monoclinic Tl2AgPaS4 [P2/m] by r²SCAN+rVV10 → hole eff. mass (16° from [10−1]) 0.32 mₑ, effective hole mass parallel to b 0.68 mₑ, hole eff. mass (4° from [101]) 0.95 mₑ
orthorhombic Li2IBr·2H2O [Pmm2] by r²SCAN+rVV10 → hole eff. mass (a direction) 0.36 mₑ, hole effective mass along c 3.1 mₑ, effective hole mass parallel to b 8.3 mₑ
triclinic C13H7Cl2N2O2 [P-1] by r²SCAN+rVV10 → effective hole mass parallel to b 9.3 mₑ
Bi4ZnO9 [P2/c] by r²SCAN → effective hole mass parallel to b 2.8 mₑ, hole eff. mass (12° from [101]) 4.5 mₑ, hole eff. mass (10° from [10−1]) 17 mₑ
CaPtCl6 [C2/c] by r²SCAN+rVV10 → effective hole mass along a direction tilted 21° from the normal to the b–c plane 3.4 mₑ, effective hole mass parallel to b 7.5 mₑ, hole effective mass mh* at 21° from [001] 9.5 mₑ
triclinic Li2CuHgCl6 [P1] by r²SCAN → hole effective mass mh* at 15° from [010] 8.1 mₑ, hole effective mass mh* at 19° from the (001) normal 9.4 mₑ, hole eff. mass (25° from [1−11]) 27 mₑ
trigonal Rb2SnSb2Se6 [P-3] by r²SCAN+rVV10 → hole effective mass in the ab plane 0.84 mₑ, hole effective mass along c 9.0 mₑ
rhombohedral Tl3In3VBr8 [R-3m] by r²SCAN+U+rVV10 → hole effective mass in the ab plane 1.3 mₑ, hole effective mass along c 1.0 mₑ
Ca3PbCl8 [R-3m] by r²SCAN+rVV10 → hole effective mass in the ab plane 1.8 mₑ, hole effective mass along c 4.0 mₑ
monoclinic ZnC4N2H4I2 [P2_1/m] by r²SCAN+rVV10 → hole effective mass mh* at 19° from the (001) normal 1.0 mₑ, valence-band hole effective mass at an angle of 19° to a 4.0 mₑ
triclinic C2H6N2S [P-1] by r²SCAN+rVV10 → hole eff. mass (3° from [011]) 2.7 mₑ, effective hole mass along a direction tilted 11° from the normal to the b–c plane 3.9 mₑ, hole eff. mass (12° from [01−1]) 8.4 mₑ
C7H3BrFNO3 [P21] by r²SCAN+rVV10 → effective hole mass parallel to b 3.6 mₑ, hole eff. mass (a direction) 7.0 mₑ
C13H14O4 [P-1] by r²SCAN+rVV10 → effective mass of holes at 12° to the ac-plane normal 3.1 mₑ, valence-band hole effective mass at an angle of 11° to a 11 mₑ, hole effective mass mh* at 5° from the (001) normal 42 mₑ
LiTl2Cr3F12 [C2] by r²SCAN+U → effective hole mass along a direction tilted 3° from the normal to the b–c plane 17 mₑ
orthorhombic ScNpO4 [Cmmm] by r²SCAN → hole effective mass along c 4.2 mₑ
monoclinic IrH2Cl6 [C2/c] by r²SCAN+rVV10 → hole effective mass mh* at 2° from [001] 2.1 mₑ, effective hole mass along a direction tilted 2° from the normal to the b–c plane 22 mₑ, effective hole mass parallel to b 24 mₑ